## pristine MgO(100), surface Mg atom (bonded to 5 O, and to Cl of the adsorbate; 0.1 Å above the adsorbate-free surface's top heavy atom) beside the adsorbed product of the step TiCl4 → TiCl3* + Cl*, coverage 0.71 × 10¹⁴ cm⁻²
PBEsol ΔSCF on r2SCAN+rVV10 geometries results
remark: its lab check passed, but had no case like this; the product may have lower forms
core-level Mg 2p3/2 binding-energy shift (relative to the substrate's own line): 0.77 eV